Simulation summary

Formula & Space group & System & Theory & Remark & log10 of the vacancy-to-host-atom ratio at which half of the bromine is trapped at 100 °C & log10 of the vacancy-to-host-atom ratio at which half of the bromine is trapped at 400 °C & log10 of the vacancy-to-host-atom ratio at which half of the bromine is trapped at 800 °C \\
\hline
IrSi (iridium monosilicide) & Pnma & Br trapped at a vacancy of Ir & RPBE on rescaled r2SCAN geometries & not checked against measurements; the lowest interstitial has a host atom off its site, which may take a high barrier to reach; the small cell strains the interstitial, raising its energy & -42.7 & -23.5 & -14.5 \\